compound, space group, functional, result
Cr-Ru-Rh compound CrRuRh₆, #123, DFT (r2SCAN), formation energy -0.06 eV per atom
Rb₂PuO₃ (rubidium plutonium oxide), #12, r2SCAN+U, "sizes of spin moments (with spin-orbit coupling, Pu) 3.46 μB; net spin moment (with spin-orbit coupling) 3.86 μB per formula unit"